Calculated properties

With r²SCAN+rVV10, we obtain for C₂₀H₂₄N₂O₆ (space group P1̄, no. 2) a calculated band gap of 2.91 eV.

With HSE06, we obtain for SbOF (space group Pnma, no. 62) a calculated band gap of 4.07 eV.

Calculations on TaBi₂YO₈ (space group Cmmm, no. 65) with HSE06 yield a calculated band gap of 0.00 eV.

With r2SCAN, we obtain for Ga₃AuTi₂ (space group Imm2, no. 44) a calculated band gap of 0.00 eV.

With HSE06, we obtain for TcCs₂Br₄Cl₂ (space group C2/m, no. 12) a calculated band gap of 2.91 eV.

Calculations on RbBeTiS3 (space group Cmcm) with HSE06 yield a calculated band gap of 1.59 eV.

Calculations on Ag4O3 (space group C2/c) with r2SCAN yield a calculated band gap of 0.00 eV.

With r²SCAN+U, we obtain for Li5CrBr2Cl6 (space group Cmmm) a calculated band gap of 2.56 eV.

Calculations on ZnH4C4O4 (space group C2/c) with HSE06 yield a calculated band gap of 6.90 eV.

With r²SCAN+U+rVV10, we obtain for Cu₂Ag₂Cl₇ (space group P1̄, no. 2) a calculated band gap of 0.12 eV.

With HSE06, we obtain for OsLiRbO₄ (space group I4̄, no. 82) a calculated band gap of 2.46 eV.

Calculations on SrBeTh2N4 (space group Cmcm) with r2SCAN yield a calculated band gap of 1.34 eV.

Calculations on C₁₂H₁₄Cl₂N₂ (space group Pnnm, no. 58) with HSE06 yield a calculated band gap of 2.92 eV.

Calculations on FeGd₃O₆ (space group Cmc2₁, no. 36) with HSE06 yield a calculated band gap of 4.34 eV.

Calculations on hexagonal perovskite MgBa₃Sb₂O₉ with HSE06 yield a calculated band gap of 4.82 eV.

Calculations on AcIn₂KI₆ (space group R3, no. 146) with r²SCAN+rVV10 yield a calculated band gap of 2.92 eV.

Calculations on C13H9MnNO5 (space group Imma) with HSE06 yield a calculated band gap of 2.93 eV.

Calculations on Pt₅Pd₂Ni₅ (space group C2/m, no. 12) with HSE06 yield a calculated band gap of 0.00 eV.

Calculations on Ga₂RhTi₅ (space group I4/mmm, no. 139) with r2SCAN yield a calculated band gap of 0.00 eV.

Calculations on CoMnScC₂ (space group I4̄m2, no. 119) with r2SCAN yield a calculated band gap of 0.00 eV.

Calculations on C14H15NO2 (space group P21) with r²SCAN+rVV10 yield a calculated band gap of 3.46 eV.

Calculations on ReAu₂Cl₈ (space group P1̄, no. 2) with HSE06 yield a calculated band gap of 0.30 eV.

With r2SCAN, we obtain for FePd2Au (space group R3m) a calculated band gap of 0.00 eV.

Calculations on GaBa₄Sb (space group Pnma, no. 62) with HSE06 yield a calculated band gap of 0.00 eV.